Calculated properties

| Formula | Symmetry | Method | Lowest Fermi level attainable by p-type doping, referenced to the VBM [eV] | EC − EF at the n-type doping limit [eV] |
|---|---|---|---|---|
| hexagonal ScCsTe2 | P63/mmc | the study of doping limits (r2SCAN+rVV10, against HSE06's band edges) | -0.76 | -0.50 |